crystal & space group & system & theory & remark & result \\
\hline
Yb2PdPtSb2 & P-4m2 & 1 + 1 superlattice & r2SCAN & doubtful & ⟨d$_{NN}$⟩ 2.837 Å \\
Zn-Ga-Mg-Al compound Zn$_4$Ga$_2$MgAl & C2/m & 2 + 2 superlattice & r2SCAN & doubtful: the k-mesh, or the interpolation on it, may be too coarse & ⟨d$_{NN}$⟩ 2.699 Å; lattice parameter a 9.073 Å; length of lattice vector b 2.976 Å; c 19.21 Å; β angle of the conventional unit cell 98.17 degrees; mean separation ⟨d⟩ between aluminum and its 12 closest neighbors 2.807 Å \\
Cr6CoRh & Pm-3 & 1 + 1 superlattice & r2SCAN & doubtful & ⟨d$_{NN}$⟩ 2.212 Å; mean separation ⟨d⟩ between cobalt and its 12 closest neighbors 2.500 Å \\
Mn$_2$FeIr$_2$CoAl$_2$ & P$\bar{4}$m2 & - & r2SCAN & doubtful: the cell's symmetry or starting geometry may have kept it from a lower structure & ⟨d$_{NN}$⟩ 2.569 Å; lattice parameter a 4.260 Å; c 5.802 Å \\